Computed values

We ran r²SCAN+rVV10 on a single Mo adatom on Ta(110) with both in-plane lattice constants reduced by 1.5% and found that its nearest-neighbour distance to Ta at the preferred adsorption site is 2.47 Å, its Δz from the clean surface's topmost atom, at the most stable binding site is 1.70 Å, its Bader charge at the lowest-energy site is -0.51 e and its adatom spin moment magnitude (Hirshfeld) at the preferred adsorption site is 0.00 μB.